{"compound": "monoclinic ZrO2", "system": "Si–H defect pair (Si_Zr–H_i), charge 0, spin 1/2, about C1 symmetry, nucleus: Zr with 7 O at 2.04 to 2.27 Å, 3.37 Å from the atom with the most spin", "method": "HSE", "remark": "this charge is never the stable one; the isotropic part lacks core polarization", "axial hyperfine parameter b of ⁹¹Zr (defined by A∥ = a + 2b) [MHz]": -1.12}
{"compound": "zircon (ZrSiO4)", "system": "F–N defect pair (F_O–N_O), charge -1, spin 1/2, about Cs symmetry, nucleus: Zr with 7 O at 2.15 to 2.32 Å and 1 F at 2.26 Å, with the most spin", "method": "PBEsol on HSE06 geometries", "remark": "hardly checked against measurements for such a metal; this charge is never the stable one; the orbital term is left out, and may be large; the isotropic part lacks core polarization", "axial hyperfine parameter b of ⁹¹Zr (defined by A∥ = a + 2b) [MHz]": 20.1}
{"compound": "hafnium zirconium oxide (HfZrO4)", "space_group": "Pc", "system": "Al–H defect pair (Al_Hf–H_i), polar orthorhombic phase, Hf and Zr in alternate (001) planes, charge -1, spin 1/2, about C1 symmetry, nucleus: Zr with 7 O at 2.04 to 2.31 Å, 3.55 Å from the atom with the most spin", "method": "PBEsol on HSE06 geometries", "remark": "hardly checked against measurements for such a metal; this charge is never the stable one; the orbital term is left out, and may be large; the isotropic part lacks core polarization", "axial hyperfine parameter b of ⁹¹Zr (defined by A∥ = a + 2b) [MHz]": 0.57}
{"compound": "aluminum nitride (AlN)", "system": "B–Zr defect pair (B_Al–Zr_Al), charge 0, spin 1/2, about C1 symmetry, nucleus: Zr with 5 N at 2.08 to 2.77 Å, part of the defect and with the most spin", "method": "PBEsol on HSE06 geometries", "remark": "hardly checked against measurements for such a metal; the orbital term is left out, and may be large; the isotropic part lacks core polarization", "axial hyperfine parameter b of ⁹¹Zr (defined by A∥ = a + 2b) [MHz]": -14.3}